DFT results

Compound, Method, Remark, Result
interstitial H in a non-crystalline In-Ga-Sn mixed oxide (In:Ga:Sn = 4:1:1 by moles of metal), HSE06 (relaxed in HSE06), a learned potential made the glass; not checked against measurements; the RPA puts such levels lower in energy, "between-sample standard deviation of the +1/-1 thermodynamic transition level, with each charge state at its energetically most favorable site and the -1 state restricted to the hydride 0.12 eV"
interstitial H in amorphous In-Ge oxide (In:Ge = 5:1), HISS, "a learned potential made the glass; not checked against measurements; some of its traps are shallow in r2SCAN, and may ionise in a larger cell", "standard deviation over samples of the +1/-1 transition level, between each charge's most stable site 0.20 eV"